First-principles data

Formula  System  Theory  Remark  Reaction enthalpy at 298 K [eV]
reaction 2 Ir(CH2CHCH2)(CO)3(g) + 9 AlH(CH3)2(g) → Ir2Al9(s) + 12 C2H2(g) + 6 CO(g) + 49/2 H2(g)  -  ωB97M(2) with measured sublimation enthalpies and rev-vdW-DF2's formation energy of the solid  the same calculation in ωB97M-V missed its lab check  26.63
reaction IrCp(CO)2(g) + 12 H2O(g) → Ir(s) + 7 CO2(g) + 29/2 H2(g)  -  ωB97M(2) with measured sublimation enthalpies  the same calculation in ωB97M-V missed its lab check  3.85
deposition of TiSi2(s) from TiCl4(g) and 4 SiH3N(CH3)2(g), releasing 4 CH3NCH2(g), 2 SiCl2(g) and 8 H2(g)  -  CCSD(T) with measured sublimation enthalpies and rev-vdW-DF2's formation energy of the solid  -  7.37
reaction Rh(EtCp)(CO)2(g) + 37/2 O3(g) → Rh(s) + 7 CO2(g) + 2 CO(g) + 37/2 O2(g) + 9/2 H2O(g)  -  CCSD(T) with measured sublimation enthalpies  -  -67.58
reaction MoO2I2(g) + 2 SiH4(g) → Mo(s) + 2 SiO(g) + 4 H2(g) + 2 I(g)  -  ωB97M(2) with measured sublimation enthalpies  the same calculation in ωB97M-V missed its lab check  4.69
the reaction TaCl5(g) + 9/2 Si2H6(g) → TaSi2(s) + 5/2 SiCl2(g) + 9/2 H2(g) + 9/2 SiH4(g)  -  ωB97M(2) with measured sublimation enthalpies and rev-vdW-DF2's formation energy of the solid  the same calculation in ωB97M-V missed its lab check  0.88
reaction RhCl(CO)2(g) + 4/3 Al(CH3)3(g) → RhAl(s) + 1/3 AlCl3(g) + 2 CO(g) + 4 CH3(g)  -  CCSD(T) with measured sublimation enthalpies and rev-vdW-DF2's formation energy of the solid  -  3.14
W(CO)6(g) + 2/3 Si3H8(g) → WSi2(s) + 6 CO(g) + 8/3 H2(g)  -  ωB97M(2) with measured sublimation enthalpies and rev-vdW-DF2's formation energy of the solid  the same calculation in ωB97M-V missed its lab check  1.86
the reaction Ru(acac)3(g) + 9 H2O(g) → Ru(s) + 15 CO(g) + 39/2 H2(g)  acac: acetylacetonate  ωB97M(2) with measured sublimation enthalpies  the same calculation in ωB97M-V missed its lab check  16.72
reaction 2 Al(CH3CH(CH2)CH3)3(g) + IrCp(CO)2(g) → IrAl(s) + AlCp(g) + 6 CH3C(CH2)CH3(g) + 2 CO(g) + 3 H2(g)  -  CCSD(T) with measured sublimation enthalpies and rev-vdW-DF2's formation energy of the solid  -  3.62
reaction 1/2 [ScCl3]2(g) + 9 Al(CH3)2Cl(g) → Al3Sc(s) + 6 Al(CH3)Cl2(g) + 12 CH3(g)  -  ωB97M-V with measured sublimation enthalpies and rev-vdW-DF2's formation energy of the solid  this method missed its lab check  21.82
reaction 3 Ir(C2H4)2Cp(g) + 5/2 Si2H6(g) → Ir3Si5(s) + 3 CpH(g) + 6 C2H4(g) + 6 H2(g)  -  ωB97M(2) with measured sublimation enthalpies and rev-vdW-DF2's formation energy of the solid  the same calculation in ωB97M-V missed its lab check  -3.58